Simulation summary

| compound | space group | case | functional | result |
|---|---|---|---|---|
| Li₃MgBeAl₇Sb₄Te₈ | P1 | - | the study of doping limits (r2SCAN+rVV10, against HSE06's band edges) | n-type pinning energy below the CBM 0.84 eV; p-type doping limit above the VBM 0.82 eV; min(n-type doping limit below CBM, p-type doping limit above VBM) 0.82 eV |
| Pb₄Os₄O₁₃ | F4̄3m | - | DFT (r2SCAN) | density 10.72 g cm⁻³; energy of cohesion 5.03 eV/atom; electronic DOS g(EF) 0.251 per eV per atom |
| Mg₃Ni₂ | P4₁32 | (110) slab, no spin | DFT (r2SCAN) | WF 3.54 eV |
| ScGa₃O₆ | P2₁/m | - | DFT (r2SCAN) | bulk modulus B0 170 GPa |